Calculated properties

uncovered (110) surface of TiO2 with the rutile structure, ordered monolayer of the sulfonic acid C10H5F17O3S (R-SO3H → RSO3* + H*, R = 1H,1H,2H,2H-perfluorodecyl, H* on a surface anion), molecules packed at 2.61 per nm², 1 to a cell by BEEF-vdW on rev-vdW-DF2 geometries (remark: this kind of calculation missed its lab check; sensitive to the slab's thickness; such changes were mostly too negative) -> work function change upon coating (vacuum level shift, no band bending) -0.03 eV
bare RuAl(110), ordered monolayer of the phosphonic acid C2H7O3P (R-PO(OH)2 → RPO3H* + ½ H2, R = ethyl), 3.99 molecules per nm², 1 per cell by optB88-vdW on rev-vdW-DF2 geometries (remark: this kind of calculation missed its lab check; r2SCAN+rVV10's magnetism here may be an artefact; such changes were mostly too negative; noisy by about 0.05 eV) -> work function shift ΔΦ on coating -1.16 eV
clean TiN(100) surface, ordered monolayer of the carboxylic acid C12H24O3 (R-COOH → RCOO* + ½ H2, R = 11-hydroxyundecyl), molecules packed at 4.48 per nm², 2 to a cell by optB88-vdW on rev-vdW-DF2 geometries (remark: this kind of calculation missed its lab check; such changes were mostly too negative; noisy by about 0.05 eV) -> work function shift ΔΦ on coating 0.15 eV
bare Mo(110), ordered monolayer of the alcohol C4H10O (R-OH → RO* + ½ H2, R = butyl), 3.58 molecules per nm², 1 per cell by optB88-vdW on rev-vdW-DF2 geometries (remark: this kind of calculation missed its lab check; such changes were mostly too negative; noisy by about 0.05 eV) -> work function shift ΔΦ on coating -1.67 eV